Computed values

PBE0@PBE gives indium monophosphide (InP) (under uniaxial strain of -2.25% in the [001] direction, other dimensions fixed) a calculated direct gap Eg,dir of 2.054 eV. In experiments on unstrained InP (zincblende, F-43m), the band gap is 1.34 eV (300 K, direct).